Simulation summary

## Mo(110) (clean surface), butylamine adsorbed, simulation cell cross-section 1.12 nm²
RPBE//r2SCAN+rVV10 results
remark: not checked against measurements
molecular adsorption energy (negative if bound): -0.37 eV

## Al substituting for Ru at the Σ7 (321)[-111] symmetric tilt grain boundary in CsCl-type RuAl, 1.0 solute atoms per nm²
LAK + Landauer transport results
remark: the same calculation in r2SCAN missed its lab check on pure metals' clean boundaries; may not be converged
specific resistance added to the clean boundary's: 0 fΩ m²
specific resistance: 1.18 fΩ m²
mean electron reflection probability: 61.6 %
Landauer conductance per area: 0.5234 ×10¹⁵ S/m²